Crystal & Space group & System & Theory & Remark & Result \\
\hline
O interstitial in an amorphous Ga-Zn mixed oxide (Ga:Zn = 1:2 by moles of metal) & - & at a site where it rests at charge 0 as a peroxide ion, with O bonded to Ga at 1.97 Å, Zn at 2.29 Å, and O bonded to Zn at 2.05 Å, Ga at 2.11 Å, Zn at 2.21 Å, Fermi level at the conduction band minimum, against ½O2 & HISS & a learned potential made the glass; not checked against measurements, and a related check on crystals missed; one site in one model & formation energy in charge state 0 0.47 eV; formation energy in charge state -2 -2.73 eV \\
unsupported (010) nanosheet comprising 6 cationic layers of orthorhombic Pca21-ZrO$_2$ & - & polar axis c, with 2 HCl taken up on each face per 27 Å² cell & LDA on r2SCAN+rVV10 geometries & not checked against measurements; the bare film is only metastable & mean HCl uptake energy per molecule, relative to the adsorbate-free film (negative if downhill) -2.096 eV \\
sulfur vacancy with added NH near the interface of amorphous HfO$_2$ on monolayer WS$_2$ & - & 1.5 Å into the monolayer WS2 from interface 1 & HSE06+D3(BJ) & one site in one model; the passivant doesn't stay bonded at the defect & total spin magnetic moment (q = 0) 0.00 μB \\
reaction AlH(CH3)2* → Al(CH3)2* + H* on Al-terminated γ-TiAl(110) precovered with 3.7 CH3CH(CH3)O per nm² & - & 1.37 nm² cell & RPBE//rev-vdW-DF2 & an adsorbed state may be short-lived; the layer rearranges into a higher form than its reference, and a lower one may exist; the search may have missed a lower arrangement of the layer; the barrier may be far too high, as the top wasn't joined to the reactant; no saddle, as the path falls straight to the products; further bonds break past the saddle & E$_{max}$(proposed path) − E(adsorbed reactant) 0.84 eV \\
rhombohedral Bi$_2$Se$_3$ & - & Mg$_\text{i}$ defect, with the pure elements as reservoirs & r2SCAN+rVV10 with HSE06 band edges & a lower state may be missing; not checked against measurements & ΔH$_f$ (E$_F$ = E$_{VBM}$ + E$_g$/2) -2.05 eV; favoured charge state with the Fermi energy at the middle of the band gap 2 e \\
GaN(10-10), with one F on each top Ga and one H on each top N & - & Cl atom (in Cl4Hf; bonded to Hf; accepting an H bond from N; one of 3 alike) of reacted HfCl4 (turned into Cl4FHf (with F from the slab, on F and Ga)), coverage 1.01 per nm² & r2SCAN ΔSCF on r2SCAN+rVV10 geometries & not checked against measurements; other products may be lower & Cl 2p3/2 BE shift (reference: Cl attached to Hf in HfCl$_4$ vapor) -1.87 eV; ΔBE_initial(Cl 2p3/2) vs. Cl bonded to Hf in HfCl$_4$(g) -0.77 eV; final-state effect on the Cl 2p3/2 core-electron binding energy shift from Cl bonded to Hf in gaseous HfCl$_4$ -1.10 eV \\
O_i point defect near the interface of a-Al$_2$O$_3$ on a-InGaZnO$_4$ & - & 0.5 Å into the amorphous InGaZnO4 from interface 2, bonded to 1 O + 1 Zn at charge +2, bonded to 1 Al + 2 In + 1 Zn at charge -2 & TASK & one site in one model; one charge is only metastable; the glass itself may hold the carrier; not converged with the cell's size; the same calculation in HSE06 missed its lab check & (+2/+1) charge transition level above the VBM of amorphous InGaZnO$_4$ -0.79 eV \\
[La(NH$_2$OH)(OH)(H$_2$O)$_6$]2+ cation in aqueous media & - & square antiprismatic, singlet, ligand bound by 1 amine N, protonated at O on N; ligand, in any protonation state: hydroxylamine & ωB97M-V/SMD//B3LYP-D4 with no outer waters & - & intrinsic atomic orbital (IAO) charge of the La atom 1.72 e; NH$_2$OH ligand group charge from intrinsic atomic orbital analysis 0.02 e; IAO charge per coordinated H2O (avg.) 0.14 e; net charge of the coordinated OH group in the intrinsic atomic orbital basis -0.57 e; charge of the most positive hydrogen atom in the intrinsic atomic orbital basis 0.427 e \\
gaseous [InCl3]2 & - & name: indium trichloride dimer & binary-encounter-Bethe (BEB) theory on G0W0 levels//ωB97X-D3(BJ) & not checked against measurements & Maxwell-averaged electron ionisation rate coefficient ⟨σv⟩ at T$_e$ = 2 eV 3.9e-16 m³/s; Maxwell-averaged electron ionisation rate coefficient ⟨σv⟩ at T$_e$ = 3 eV 4.1e-15 m³/s; Maxwell-averaged electron ionisation rate coefficient ⟨σv⟩ at T$_e$ = 5 eV 3.1e-14 m³/s; Maxwell-averaged electron ionisation rate coefficient ⟨σv⟩ at T$_e$ = 10 eV 1.8e-13 m³/s \\
α-cristobalite SiO$_2$(101) slab bearing 4.9 single silanols (≡Si-OH) per square nanometer of surface & - & band of the O-H stretch of hydrogen-bonded OH bonded to Si (one mode per cell) at the reacting site after the step O-HfCl3* + tBuOH → O-HfCl2(OtBu)* + HCl (earlier: HfCl4 binds at O-H and loses Cl as HCl), 1.6 nm² cell & PBEsol & not checked against measurements; the product may have lower forms & infrared intensity I$_⊥$ (per cell, field perpendicular to the surface plane) 290 km/mol \\
the reaction HCOOH* → HCOO* + H* on Ru(0001) precovered with 2.0 CH2CHCHCH2 per nm² & - & 1.02 nm² cell & optB88-vdW//rev-vdW-DF2 & the same calculation in rev-vdW-DF2 missed its lab check on clean surfaces' barriers; any barrier to entering the layer is left out & transition-state energy relative to the gas-phase reactant -0.84 eV \\
amorphous InGaZnO$_4$ generated with a cooling rate of 3 K/ps & - & hydroxyl's H at interstitial H (charge +1) & r2SCAN & such values missed their lab check, which had only other elements; a learned potential made the glass; some sites include a lasting rearrangement of the glass & ²H C_Q magnitude (mean of the 4 sites on O bonded to 1 In and 1 Ga) 0.218 MHz \\
NH$_2$/NH-terminated a-Si$_3$N$_4$ (4.3 NH$_2$ nm⁻², 4.3 NH nm⁻²) & - & C atom (in a molecule with no bond to the surface; bonded to H, O and 2 C) of intact adsorbed iPrOH, coverage 0.86 per nm² & r2SCAN+rVV10 & one small patch, and a learned potential made the glass; the surface is metastable, as it has a lower form & carbon–hydrogen bond length 1.10 Å; carbon–oxygen bond length 1.43 Å; interatomic distance between bonded C atoms 1.52 Å; vertical distance above the highest heavy atom of the adsorbate-free surface 1.1 Å \\
gallium zinc oxide (amorphous, 1 Ga per 5 Zn) & - & Zn atom (bonded to 4 O; 3.41 Å from the defect) at an O vacancy holding one H (charge +1; as H on metal; the missing O was bonded to 1 Ga and 3 Zn; nearest metals Zn at 1.7 Å, Zn at 2.1 Å, Zn at 2.2 Å, Ga at 3.0 Å and Zn at 3.4 Å) & HSE06 on r2SCAN geometries & such values missed their lab check; a learned potential made the glass & C_Q(⁶⁷Zn) 19.6 MHz \\
reaction HfH(cyclo[CCHCHCHCH])Cp(NH)* → HfH(cyclo[CCHCHCHCH])(Cp)* + NH* on Hf/N-terminated HfN(100) & - & - & rev-vdW-DF2 & this method missed its lab check & forward barrier E$_a$,fwd, referenced to the adsorbed reactant 1.61 eV \\
4H-SiC & P63mc & Be on Si's site next to interstitial O, 4H polytype, charge 0, Cs symmetry, local vibrational mode: the highest of 2, shared by the defect's Be and O & r2SCAN & - & ν$_{harm}$(¹⁸O) − ν$_{harm}$(¹⁶O) for isotopic substitution of the defect O -19.4 cm⁻¹; harmonic wavenumber shift on replacing ¹²C with ¹³C at a neighboring site 1.71 Å from the defect Be atom -0.9 cm⁻¹ \\
near-interface Si dangling bond with two O and one Si back-bonds at SiO$_2$ on Si(111) & - & 1.4 Å into the amorphous SiO2 from interface 1, total charge 0, reaction: Si• + NH3 → Si-NH2 + H & r2SCAN + transition-state theory with a kT/h prefactor & one path at one site in one model; the bonds that change differ from those named; the released atom ends up bonded, not free; only one step of a longer route, starting from an intermediate; not checked against measurements & log10 of the reverse-reaction rate per second with zero-point vibrational energy correction, 125 °C 10.4; log10 of the reverse-reaction rate per second with zero-point vibrational energy correction, 400 °C 11.6 \\
amorphous In-Zn oxide (In:Zn = 1:5) & - & O atom (bonded to 4 Zn at 1.88 to 2.09 Å), defect-free, quenched sample 4 & r2SCAN with semicore states & such values missed their lab check; a learned potential made the glass & ¹⁷O QCC (C_Q) 3.11 MHz \\
gaseous ZnMe2(NHMe2) & - & name: (dimethylamine)dimethylzinc & binary-encounter-Bethe (BEB) theory on G0W0 levels//ωB97X-D3(BJ) & this method missed its lab check & maximum total electron ionization cross section σ$_{max}$ 18.4 Å² \\
amorphous oxide with a metal composition of In:Ga:Zn = 5:1:3 & - & O atom (bonded to 1 In, 1 Ga and 2 Zn; 3.03 Å from the defect) at interstitial H (charge -1; as a hydroxyl; nearest metals Zn at 2.3 Å, Zn at 2.4 Å, In at 2.5 Å, Zn at 2.7 Å and Ga at 2.8 Å) & HSE06 on r2SCAN geometries & such values missed their lab check; a learned potential made the glass; the structure isn't a minimum in HSE06; it may ionize in a larger cell; metals trap two of the electrons, and in HSE06 such forms are almost never as stable as charge +1; includes a lasting rearrangement of the glass & ¹⁷O QCC (C_Q) -2.49 MHz \\
gaseous Hf2(C8H14NO2)2(OiPr)6 in the saturated vapor over solid Hf2(C8H14NO2)2(OiPr)6 (C8H14NO2 has SMILES COCCN=C(C)C=C(C)[O-]) & - & molecular crystal, space group P-1, 1 formula unit per primitive cell, hypothetical packing copied from the Zr analogue & rev-vdW-DF2 & this method missed its lab check on differences between like compounds; melting and decomposition are ignored; this method overstates metal-organics' vapor pressures, on average over tenfold; this functional's sublimation energies depend on the pseudopotentials & mole fraction in the saturated vapor at a total pressure of 1 Torr 0.0059 \\
alpha-Al2O3 & R-3c & Ta on Al's site, net spin 1 μB at charge -3 and 0 μB at charge -4, in a metastable form at charge -4 & DD-r2SCAN & one charge is never the lowest (negative U); such values missed their lab check & free-to-bound emission linewidth at 0 K (hole capture in charge state -4) 0.67 eV \\
antipolar orthorhombic Hf$_{0.5}$Zr$_{0.5}$O$_2$ (Pbca) with 3.12% of the cations replaced by Sc and 1.56% of the anions by F & - & stress-free, one quasi-random Zr16Hf15ScO63F cell & r2SCAN & not checked against measurements & total energy relative to the ferroelectric orthorhombic phase (Pca21) -11.8 meV per formula unit \\
solid Hg(SiMe3)2 & - & molecular crystal, space group Ccce, 4 formula units per primitive cell & r2SCAN-D4//rev-vdW-DF2 & the same calculation in rev-vdW-DF2 missed its lab check on differences between like compounds & E$_{sub}$ (no ZPE or thermal corrections) 88.9 kJ mol⁻¹; Δ$_{sub}$H at 298 K 84.5 kJ mol⁻¹; D4 dispersion correction to the static sublimation energy 51.4 kJ mol⁻¹ \\